Simulation summary

HSE06 on r2SCAN geometries run on amorphous InGaZnO4 of low density (5.53 g/cm³), O atom (bonded to 1 In and 3 Zn at 1.98 to 2.05 Å), defect-free, quenched sample 8 (remark: such values missed their lab check; a learned potential made the glass; the sign means little, as η is near 1) finished: ¹⁷O quadrupole coupling constant (C_Q) = -3.20 MHz